First-principles data

compound & theory & remark & F–V pair migration energy along [1-210] (Ru sites) [eV] & F–V pair migration energy along [10-1-4] (Ru sites) [eV] & F interstitial migration barrier along [1-210] [eV] & F interstitial migration barrier along [10-1-4] [eV] \\
\hline
F grain-boundary diffusion in the (20-21)[1-210] symmetric tilt GB of HCP Ru & DFT-PBEsol & the same calculation in r2SCAN missed its lab check & 1.70 & 3.88 & 0.59 & 2.35 \\